## BaGeP [P-6m2]
HSE03 results
volume: 27 Å³ per atom

## hexagonal GaN, (11-20) in-plane biaxial strain of +3%
AM05 results
energy relative to the unstrained cell: 23.41 meV/atom
mean in-plane stress, positive in tension: 11.00 GPa

## AlIn3P3Sb [Pm], -1.2% uniaxial strain along [100]
PET-MAD-S 1.6 (machine-learned potential) results
lowest optical phonon at the zone centre (negative if imaginary): 50.22 cm⁻¹

## ZnTiF6 [R-3]
r²SCAN results
remark: doubtful: two programs disagree under PBEsol
volume: 13 Å³ per atom

## ordered Hf₀.₅Ti₀.₅Zn [P4mm, tetragonal]
LDA results
density of states within about 0.2 eV of the Fermi level: 0.695 states/eV per atom
mean Fermi velocity: 3.371 10⁵ m/s

## MnPd [Cmmm, orthorhombic]
vdW-DF2 results
remark: not the ground state
calculated band gap: 0.0 eV
measured: MnPd (P4/mmm): band gap 0 eV (metallic, no gap)

## MgAg₄Zn₂Ga [P4/mmm, tetragonal]
optPBE-vdW results
formation energy: -0.1 eV per atom

## As₄Se₃ [R-3m, rhombohedral]
r2SCAN+D4 results
volume: 23 Å³ per atom

## Zr₂S [P6₃/mmc, hexagonal]
r²SCAN results
density of states within about 0.2 eV of the Fermi level: 0.385 states/eV per atom
shear modulus (Hill average): 67.70 GPa
Young's modulus (Hill average): 172.1 GPa
elastic constant C11: 189.0 GPa
elastic constant C12: 86.00 GPa
elastic constant C13: 79.39 GPa

## BiSbS₂O₂ [Cmcm, orthorhombic]
HSE06 results
calculated band gap: 0.8 eV

## TiSnPtS₆ [P3m1, trigonal]
optB88-vdW results
calculated band gap: 0.2 eV

## AsNO [Cc, monoclinic]
HSE06 results
calculated band gap: 4.1 eV